Formula & System & Theory & Remark & Result \\
\hline
Al(CH3CH(CH2)CH3)2Cl on Al-terminated NiAl(100) & - & rev-vdW-DF2 & this method missed its lab check & energy of adsorption (negative = exothermic) -2.26 eV; formation energy referenced to solid Al and gas-phase CH4, HCl and H2 1.74 eV \\
(CH3)3CNH2 on Ru(0001) with 2.9 preadsorbed CH2CHCH2 per nm² & slab cell with a surface area of 1.02 nm² & RPBE//rev-vdW-DF2 & the same calculation in rev-vdW-DF2 missed its lab check on clean surfaces & energy of adsorption (negative = exothermic) 0.60 eV; weakening of adsorption relative to the clean surface (positive if weaker) 0.90 eV \\
Al(C2H5)3 on Al/Sc-terminated Al3Sc(111) with 3.4 preadsorbed N(CH3)2 per nm² & slab cell with a surface area of 1.16 nm² & r2SCAN+rVV10//rev-vdW-DF2 & the same calculation in rev-vdW-DF2 missed its lab check on clean surfaces & energy of adsorption (negative = exothermic) -0.61 eV \\
Si2Cl6 on rutile SnO2(110) with a fluorinated surface of 4.7 terminal and 4.7 bridging F per nm² & non-dissociative adsorption, θ = 0.78 nm⁻² & HSE06-D3//r2SCAN+rVV10 & not checked against measurements; depends on the slab's thickness; at best metastable, as a reacted form is lower in r2SCAN+rVV10 & adsorption energy, defined as E(adsorbate/surface) − E(surface) − E(free adsorbate) -0.73 eV \\
H2O on Mo(321) precovered with 1.2 ethylbenzene molecules per nm² & 1.67 nm² cell, PhEt: ethylbenzene & r2SCAN+rVV10//rev-vdW-DF2 & the same calculation in rev-vdW-DF2 missed its lab check on clean surfaces & energy of adsorption (negative = exothermic) -0.93 eV \\
Al(CH3)Cl2 adsorbate on Ni2Al3(10-11), Al-terminated & - & r2SCAN+rVV10//rev-vdW-DF2 & the same calculation in rev-vdW-DF2 missed its lab check & energy of adsorption (negative = exothermic) -2.47 eV; formation energy referenced to solid Al and gas-phase CH4, HCl and H2 -4.02 eV \\
SiF3I adsorbate on Mo5Si3(110), Si-terminated & - & RPBE//rev-vdW-DF2 & the same calculation in rev-vdW-DF2 missed its lab check & energy of adsorption (negative = exothermic) 0.49 eV; formation energy w.r.t. HF(g) + SiH4(g) + HI(g) + H2(g) -3.49 eV \\
SiH3Cl(ads) on Si-terminated t-WSi2(112) (F precoverage = 16.9 nm⁻²) & slab cell with a surface area of 1.24 nm² & rev-vdW-DF2 & this method missed its lab check on clean surfaces; the surface itself rearranges; the layer has a lower arrangement that the search missed; may include a further rebuilding of the surface & energy of adsorption (negative = exothermic) -0.27 eV; weakening of adsorption relative to the clean surface (positive if weaker) 0.07 eV \\
Rh(acac)(cod) adsorbed on Rh(211) precovered with 11.2 H per nm² & 1.78 nm² cell, acac: acetylacetonate, cod: 1,5-cyclooctadiene & optB88-vdW//rev-vdW-DF2 & the same calculation in rev-vdW-DF2 missed its lab check on clean surfaces & energy of adsorption (negative = exothermic) -2.06 eV; weakening of adsorption relative to the clean surface (positive if weaker) 1.40 eV \\
HNMe2 adsorbed on bare rutile GeO2(110) & non-dissociative adsorption, θ = 0.93 nm⁻² & RPBE-D3//r2SCAN+rVV10 & depends on the slab's thickness & adsorption energy, defined as E(adsorbate/surface) − E(surface) − E(free adsorbate) -1.96 eV \\
CO2 on GaN(0001) terminated by a 3:1 mix of NH2 and NH3 on the top Ga atoms & non-dissociative adsorption, θ = 0.95 nm⁻² & HSE06-D3//r2SCAN+rVV10 & not checked against measurements; the slab has an unscreened polarization field; at best metastable, as a reacted form is lower in r2SCAN+rVV10 & adsorption energy, defined as E(adsorbate/surface) − E(surface) − E(free adsorbate) -0.21 eV \\
CH3CH2I on Ir(111) with 2.9 preadsorbed PF3 per nm² & slab cell with a surface area of 1.03 nm² & r2SCAN+rVV10//rev-vdW-DF2 & the same calculation in rev-vdW-DF2 missed its lab check on clean surfaces & energy of adsorption (negative = exothermic) -1.40 eV; weakening of adsorption relative to the clean surface (positive if weaker) 0.01 eV \\